Calculated properties

Crystal; Case; Functional; Remark; Total electron impact ionisation cross-section at 8 eV [Å²]; Total electron impact ionisation cross-section at 10 eV [Å²]; Total electron impact ionisation cross-section at 12 eV [Å²]; Total electron impact ionisation cross-section at 15 eV [Å²]; Total electron impact ionisation cross-section at 20 eV [Å²]; Total electron impact ionisation cross-section at 30 eV [Å²]
gaseous Mo(EtCp)(CO)2(NO); name: dicarbonyl(ethylcyclopentadienyl)(nitrosyl)molybdenum; binary-encounter-Bethe (BEB) theory on G0W0 levels//ωB97X-D3(BJ); not checked against measurements; 0.0641; 1.09; 2.60; 5.30; 11.9; 21.8
gaseous Fe(C2H4)(CO)3; name: tricarbonyl(ethylene)iron; binary-encounter-Bethe (BEB) theory on G0W0 levels//ωB97X-D3(BJ); "not checked against measurements; a ground state's spin is unsure"; 0.0720; 0.622; 1.26; 2.39; 5.78; 11.5
gaseous Ir(EtCp)(CO)2; name: dicarbonyl(ethylcyclopentadienyl)iridium; binary-encounter-Bethe (BEB) theory on G0W0 levels//ωB97X-D3(BJ); not checked against measurements; 0.131; 0.938; 2.42; 5.19; 11.4; 20.7
gaseous MoOCl(NMe2); name: chloro(dimethylamido)oxomolybdenum; binary-encounter-Bethe (BEB) theory on G0W0 levels//ωB97X-D3(BJ); "not checked against measurements; a ground state's spin is unsure"; 0.00933; 0.299; 0.982; 3.03; 7.09; 12.7
gaseous Ta(SH)3; name: tris(sulfanyl)tantalum; binary-encounter-Bethe (BEB) theory on G0W0 levels//ωB97X-D3(BJ); "not checked against measurements; a ground state's spin is unsure"; 0.142; 0.750; 2.08; 5.04; 9.60; 15.0
gaseous Ag(PF3); name: (trifluorophosphine)silver; binary-encounter-Bethe (BEB) theory on G0W0 levels//ωB97X-D3(BJ); not checked against measurements; 0.284; 0.743; 1.15; 2.25; 4.26; 7.65
gaseous W(N2); name: (dinitrogen)tungsten; binary-encounter-Bethe (BEB) theory on G0W0 levels//ωB97X-D3(BJ); "not checked against measurements; a ground state's spin is unsure"; 0.583; 2.01; 3.37; 4.93; 6.90; 9.26
gaseous Au(NH3); name: amminegold; binary-encounter-Bethe (BEB) theory on G0W0 levels//ωB97X-D3(BJ); not checked against measurements; 0.260; 0.828; 2.07; 3.80; 6.17; 9.18
gaseous Te(NHMe)2; name: bis(methylamido)tellurium; binary-encounter-Bethe (BEB) theory on G0W0 levels//ωB97X-D3(BJ); not checked against measurements; 0.00367; 0.900; 2.15; 4.16; 7.92; 13.0
gaseous GaMe(PH3); name: methyl(phosphine)gallium; binary-encounter-Bethe (BEB) theory on G0W0 levels//ωB97X-D3(BJ); not checked against measurements; 0.185; 0.809; 1.60; 3.20; 6.18; 9.88
gaseous Ti(SiMe3)(OMe)3; name: trimethoxo(trimethylsilyl)titanium; binary-encounter-Bethe (BEB) theory on G0W0 levels//ωB97X-D3(BJ); not checked against measurements; 0.0539; 0.473; 1.86; 5.04; 12.4; 22.7
gaseous HfClBr; name: bromochlorohafnium; binary-encounter-Bethe (BEB) theory on G0W0 levels//ωB97X-D3(BJ); "not checked against measurements; spin-contaminated"; 0.0304; 0.648; 1.41; 3.75; 7.04; 10.7